W2SnMoSe4Te4 (Cm), +2% (100) biaxial strain by rev-vdW-DF2 → DOS near E_F (about ±0.4 eV) 0.257 states/eV per atom, E_strain 7.793 meV per atom, direction-averaged in-plane stress σ_ip (positive for tension) 2.505 GPa
ordered Sn0.75Ge0.25O2 (P3m1) by PBE → enthalpy of formation -1.27 eV atom⁻¹
D019 Ti3Sn (P6_3/mmc) by PBEsol → atomic volume 17.3 Å³ per atom
KAgIn2Se4 (I-4), P = 4 GPa by PBE → atomic volume 26.2 Å³ per atom
HfTa2Nb3C6 (Cm) by PBE → DOS near E_F (about ±0.4 eV) 0.319 states/eV per atom
SnSSe (P-3m1) by PBE+D3(BJ) → enthalpy of formation -0.21 eV atom⁻¹
Hg2CdTe3 (C2), +1.2% (001) biaxial strain by HSE06@PBE → calculated bandgap 1.21 eV
Be3Zn3SSe5 (P3m1) by PBEsol → atomic volume 19.1 Å³ per atom
B2 RuAl (Pm-3m), -1.6% uniaxial strain along [001] by PBE (remark: without LO-TO splitting) → highest-frequency Γ mode without LO–TO splitting 313 cm-1
BaSrTa2O6 (Amm2) by PET-OMat-S (machine-learned potential) → atomic volume 13.7 Å³ per atom
Sn3CGe2 (I-4m2), +1.5% uniaxial strain along [110] by PBEsol → ⟨ε_⊥⟩ -0.488 %
ordered W0.75Mo0.25S2 (P-6m2) by r²SCAN+D3(BJ) → hole effective mass m_h* harmonically averaged over directions 0.687 m₀